Computed values

Li2SeO (P63mc, no. 186) by WC -> mean density of states in a window of roughly ±0.2 eV centred on EF 0.240 states/eV per atom
SnSiO4 (C2, no. 5), under 1.5 GPa by rigid-ion Morse (force field) (remark: doubtful: it relaxed to a cell whose proportions differ from the given one's by over 8%) -> atomic volume 18.5 Å3/atom